[B3LYP-D4/C-PCM with 12 explicit outer waters] [Au(C2O4)(OH)(H2O)](aq), square planar, singlet, ligand bound by 2 carboxyl O; ligand, in any protonation state: oxalate: average Au–O(carboxyl) bond length = 2.015 angstrom, mean Au–O(hydroxo) distance = 1.968 angstrom, average gold–water bond length = 2.015 angstrom, n_HB donated to outer-shell waters = 3, number of solute–outer water hydrogen bonds with the solute as acceptor = 3